Simulation summary

## B1 MgO, defect pair of a gallium atom occupying a magnesium lattice site and a scandium atom occupying a magnesium lattice site (Ga<sub>Mg</sub>–Sc<sub>Mg</sub>), charge -1, spin 1/2, about C2v symmetry, nucleus: Sc with 6 O at 2.15 to 2.32 Å, part of the defect and with the most spin
DD-PBE0 on HSE06 geometries results
remark: transition-metal guests' couplings missed their lab check; the orbital term is left out, and may be large
isotropic ⁴⁵Sc hyperfine coupling a: -101 MHz
axial ⁴⁵Sc hyperfine coupling b (A∥ = a + 2b): -36.3 MHz